N-type conduction in thortveitite (Sc<sub>2</sub>Si<sub>2</sub>O<sub>7</sub>) (C2/m) was studied in r²SCAN+SOC, where its S at carrier concentration 1e+18 cm⁻³ and T = 300 K equals -587 uV/K, its S at carrier concentration 1e+19 cm⁻³ and T = 300 K equals -389 uV/K, its S at carrier concentration 1e+20 cm⁻³ and T = 300 K equals -201 uV/K and its S at carrier concentration 1e+21 cm⁻³ and T = 300 K equals -64 uV/K.

Within r²SCAN+rVV10, KCaCl<sub>3</sub> (Pm-3m) (remark: has imaginary modes; without LO-TO splitting) is found to have a highest-frequency Γ mode without LO–TO splitting of 304 cm⁻¹.

N-type conduction in α-HgI<sub>2</sub> (P4<sub>2</sub>/nmc) was studied in HSE06+SOC, where its S at carrier concentration 1e+18 cm⁻³ and T = 300 K equals -298 uV/K, its S at carrier concentration 1e+19 cm⁻³ and T = 300 K equals -125 uV/K and its S at carrier concentration 1e+20 cm⁻³ and T = 300 K equals -34 uV/K.

N-type conduction in Zn<sub>2</sub>Sn<sub>3</sub>O<sub>8</sub> (C2/m) was studied in r²SCAN+SOC, where its (PF/τ)_max (300 K) equals 2.0 ×10¹⁰ W/(m K² s), its (PF/τ)_max (600 K) equals 5.6 ×10¹⁰ W/(m K² s) and its (PF/τ)_max (900 K) equals 10 ×10¹⁰ W/(m K² s).